Calculated properties

(100) orthorhombic LaTiSi₂ surface (space group Pmn2₁), 9.3 Å film
functional: LDA
remark: doubtful: it includes the strain energy of another functional's geometry
E_surf: 1.3 J/m^2

FeSi-type RuSi, As(Si) defect, 1 in 16
functional: r2SCAN
lattice parameter along the a axis: 4.723 angstrom
mean dopant–neighbour distance over the 13 closest atoms: 2.757 angstrom
per-atom volume change ΔV/V0: 0.871 %